First-principles data

Ga in place of one Si atom in the top plane of the Si-terminated MnP-type RhSi(011) surface (axes chosen so that b < a < c) was studied in rev-vdW-DF2 (remark: this method missed its lab check on pure metals), where its ΔE_sub (Ga from GaH3(g) − 3/2 H2(g), Si to Si(s)) equals -1.37 eV and its ΔE_seg (this site minus the equivalent site at 4.2 Å depth) equals -0.58 eV. Within r2SCAN-D4//ωB97X-D3(BJ), the gas-phase silylation RhCl(PF3)2 + Si2H6 → Rh(SiH3)(PF3)2 + SiH3Cl (remark: not checked against measurements) is found to have a H(products) − H(reactants) at 298 K of -37.8 kJ/mol. Within optB88-vdW//rev-vdW-DF2, bond scission in adsorbed SiHI yielding SiI* + H* on the Si/Ti-terminated (131) plane of the C54 polymorph of TiSi2 (Miller indices for a < b < c) (remark: the same calculation in rev-vdW-DF2 missed its lab check; the top lies below the separated reactants or products) is found to have a transition-state energy relative to the adsorbed reactant of 0.39 eV. An O atom (bonded to 2 Ga and 1 Zn; to 2 In, 1 Ga and 1 Zn without the defect; 1.83 Å from the defect) at an O vacancy holding one H (charge -1; as H on metal; the missing O was bonded to 1 In, 1 Ga and 2 Zn; nearest metals Zn at 1.6 Å, Zn at 1.9 Å, Ga at 2.2 Å, In at 2.6 Å and Ga at 3.0 Å) in non-crystalline InGaZnO4 formed by cooling at 3 kelvin per picosecond was studied in r2SCAN meta-GGA (remark: such values missed their lab check; a learned potential made the glass; metals trap two of the electrons, and in HSE06 such forms are almost never as stable as charge +1; the sign means little, as η is near 1), where its ¹⁷O C_Q equals 2.98 MHz and its EFG tensor asymmetry equals 0.90. Within r2SCAN meta-GGA, V_O with 2 N substituting for 2 adjacent O, near the amorphous HfO2/amorphous In2O3 interface (1.3 Å into the a-In2O3 from interface 1) (remark: one site in one model; a metastable level in HSE06; the glass itself may hold the carrier; the same calculation in HSE06 missed its lab check) is found to have a (+1/0) charge transition level above the a-In2O3 VBM of 0.98 eV. Within optB88-vdW//r2SCAN+rVV10, the reaction O-H* + PCl3 → O-PCl2* + HCl on SiO2 (amorphous, dried, strained exposed Si, 1.4 free OH/nm²) (1.45 nm² of surface per supercell) (remark: not checked against measurements; one patch of a glass that a learned potential made; the slab has a lower form) is found to have a reaction energy with the products still adsorbed, referenced to the separated reactants of -0.76 eV, a net reaction energy with reactants and products at infinite separation of -0.50 eV and an energy cost of desorbing the volatile by-product of 0.27 eV. Within RPBE, a 4-atom Pd cluster on clean beta-phase Mo2N(001) (most stable structure located, not reacted with the substrate) (remark: the same calculation in r2SCAN+rVV10 missed its lab check) is found to have a cluster binding energy per atom vs. separated adatoms on the surface (positive = bound) of -0.13 eV, a dissociation energy for loss of one atom as an isolated adatom of 0.24 eV and an E_bind per atom, free-atom reference (positive = stable) of 3.21 eV. Within PBE0-D3(BJ)//ωB97X-D3(BJ), the gas-phase dissociative electron attachment e⁻ + SiCl3(Me-amd) → SiCl2(Me-amd)⁻ (rearranged) + Cl (Me-amd: N,N'-dimethylacetamidinato) (remark: not checked against measurements) is found to have a thermochemical threshold Eth(0 K) of 2.54 eV. the gas-phase protolysis Ru(EtCp)(dmpd) + CH3OH → Ru(CH3O)(EtCp) + Hdmpd (Hdmpd: 2,4-dimethyl-1,3-pentadiene, dmpd: 2,4-dimethylpentadienyl) was studied in r2SCAN-D4//ωB97X-D3(BJ) (remark: the same calculation in ωB97M-V missed its lab check on transition metals' reaction enthalpies), where its H(products) − H(reactants) at 298 K equals 162.9 kJ/mol. the reaction ZrCp2* → Zr(Cp)* + (Cp)* on Si-terminated ZrSi2(021) (axes c < a < b) was studied in harmonic transition-state theory on r2SCAN+rVV10//rev-vdW-DF2 (remark: the same calculation in rev-vdW-DF2 missed its lab check on barriers; DFT didn't follow the whole path), where its log10(kf/s⁻¹) at 200 °C equals 0.5, its log10(kf/s⁻¹) at 300 °C equals 2.8, its log10(kf/s⁻¹) at 400 °C equals 4.5 and its log10 of the reverse rate constant in s⁻¹ at 300 °C, per site at unit coverages equals 0.2. Within HSE06 ΔSCF on r2SCAN+rVV10 geometries, a Cl atom (in Cl4Mo; bonded to Mo, and to Al of the surface; Cl-Mo 2.63 Å, Cl-surface Al 2.23 Å) of the adsorbed product of the step MoCl5 → MoCl4* + Cl* on clean α-Al2O3(0001) slab (areal coverage of 0.73 per square nanometer) (remark: its lab check passed, but had no case like this; the product may have lower forms) is found to have a Cl 2p3/2 core-level binding energy (CLBE, from the surface's pre-adsorption vacuum level, aligned to one measured peak) of 204.36 eV. The reaction Co* + 2 Cl* + 2 CH3CN(g) → Co vacancy + CoCl2(CH3CN)2(g) at a top Co atom (originally bonded to 5 Cl) on CoCl2(10-14) slab (periodic surface cell, 1.49 nm² in area) was studied in HSE06-D3(BJ)//r2SCAN+rVV10 (remark: not checked against measurements), where its overall reaction energy per removed atom equals 1.27 eV. Within r2SCAN meta-GGA, the Al vacancy on Al-terminated D023 Al3Zr(110) (ideal cut, lowest-energy termination) (remark: this method missed its lab check on pure metals' adatoms) is found to have a migration barrier parallel to [-110] of 1.30 eV, a sum of formation and migration energies for diffusion along [-110], stoichiometric composition at 300 °C of 1.99 eV, a migration barrier perpendicular to [-110] of 1.30 eV and a total activation energy of diffusion (E_form + E_mig), direction perpendicular to [-110], stoichiometric crystal at 300 °C of 1.99 eV. Within CCSD(T)//ωB97X-D3(BJ), the gas-phase dissociation OiPr → iPr + O (parent molecule: isopropoxyl radical) (remark: not checked against measurements) is found to have a BDE at 0 K of 3.86 eV. An O atom (bonded to 2 In and 1 Ga; 3.19 Å from the defect) at an O vacancy (charge 0; the missing O was bonded to 1 In and 2 Ga; nearest metals In at 1.6 Å, Ga at 1.7 Å, Ga at 2.1 Å, Ga at 3.5 Å and Ga at 3.7 Å) in amorphous mixed oxide of indium, gallium and zinc in the atomic proportions 1:2:1 was studied in LAK on r2SCAN geometries (remark: such values missed their lab check; a learned potential made the glass), where its ¹⁷O C_Q equals 3.66 MHz. Within GGA-PBEsol, antipolar orthorhombic (Pbca) Hf0.5Zr0.5O2 with Y on 6.25% of the cation sites and compensating vacancies on 1.56% of the O sites (clamped to the polar phase's (001) plane at +1% biaxial strain, in its own lowest orientation, one quasi-random Hf15Zr15Y2O63 cell) (remark: not checked against measurements) is found to have an energy difference from the polar Pca2_1 film, E − E_film(Pca2_1) of -13.5 meV per formula unit. interstitial H in amorphous In-Ga-Zn oxide (In:Ga:Zn = 5:1:6) (162-atom sample no. 4, Fermi level at the conduction band minimum, against ½H2) was studied in HISS (remark: a learned potential made the glass; the activation energy is too high, to judge by measurements), where its E_form,min + E_mig (long-range), charge +1 equals 0.47 eV. One H2 molecule in organosilica glass (SiCOH) with Si:CH3 = 3:1 (model composition Si30C10O55H30) (at the migration bottleneck of one glass model, centred 2.11 Å from the nearest atom before gas insertion, tightest contact 2.25 Å from guest H to host H) was studied in transition-state theory on r2SCAN+rVV10 (remark: not checked against measurements; the glass is a bond-switching model; the top is approximate, as no saddle converged; uncertain by an order of magnitude or more; a real film may be far more permeable), where its log₁₀ gas permeability in mol·m/(m²·s·Pa), that cell, dilute limit, 25 °C equals -16.0, its log₁₀ gas permeability in mol·m/(m²·s·Pa), that cell, dilute limit, 200 °C equals -14.6 and its log₁₀ gas permeability in mol·m/(m²·s·Pa), that cell, dilute limit, 400 °C equals -13.8. the gas-phase reaction e + PtBr → Pt⁺ + Br + 2e was studied in PBE0-D3(BJ)//ωB97X-D3(BJ) (remark: not checked against measurements; includes a large, rough spin-orbit shift), where its thermochemical threshold Eth(0 K) equals 11.92 eV. Within r2SCAN-D4//ωB97X-D3(BJ), the SnClBr⁺ + Cl + 2e⁻ channel in electron ionization of gaseous SnCl2Br (remark: not checked against measurements) is found to have a thermochemical threshold Eth(0 K) of 11.64 eV. cyclo[C(CH(CH2)2)CHCC(CH3)(O)CHCH] adsorbed on Ru(10-15) was studied in optB88-vdW//rev-vdW-DF2 (remark: the same calculation in rev-vdW-DF2 missed its lab check), where its formation energy E_f with respect to gaseous CH4, H2O and H2 equals 7.88 eV. Within PBEsol (partly with r2SCAN force constants) + T-matrix and Boltzmann transport, arsenic replacing gallium (AsGa) in α-Ga2O3 (N_defect = 1E+20 cm-3, zero defect charge) (remark: the same calculation in r2SCAN missed its lab check) is found to have a ⟨τph-def⁻¹⟩ at 1.5 THz (mass difference only) of 0.0017 ns⁻¹, a ⟨τph-def⁻¹⟩ at 2 THz (mass difference only) of 0.0060 ns⁻¹, a ⟨τph-def⁻¹⟩ at 3 THz (mass difference only) of 0.052 ns⁻¹, a ⟨τph-def⁻¹⟩ at 4 THz (mass difference only) of 0.41 ns⁻¹, a ⟨τph-def⁻¹⟩ at 6 THz (mass difference only) of 0.54 ns⁻¹ and a ⟨τph-def⁻¹⟩ at 8 THz (mass difference only) of 0.64 ns⁻¹. The band of the rock of CH3 bonded to C (mixed with the twist of CH2 bonded to C and Zn; wag of CH2 bonded to C and Zn; the lower in wavenumber of 2 such; 2 modes per cell) at the reacting site after the step O-H* + ZnEt2 → O-ZnEt* + C2H6 on (-111) facet of monoclinic HfO2 hydroxylated to 2.3 terminal and 2.3 bridging OH sites per nm² (computational cell 1.3 nm² in area) was studied in r2SCAN+rVV10 (remark: such values missed their lab check in r2SCAN+rVV10; the product may have lower forms), where its lowest harmonic frequency in the band equals 926 1/cm and its harmonic vibrational frequency of the band's highest mode equals 956 1/cm. Within r2SCAN meta-GGA, the oxygen-fluorine pair (O(i)–F(i)) in diamond cubic Si (Fd-3m) (charge -1, Cs symmetry, local vibrational mode: the 2nd highest of 2) is found to have a mode frequency (harmonic) of 668 1/cm, a vibrational wavenumber in the harmonic approximation using a cell with 64 sites and a single k point of 669 1/cm and a harmonic frequency ω with the defect oxygen atom labeled as ¹⁸O instead of ¹⁶O of 657 1/cm.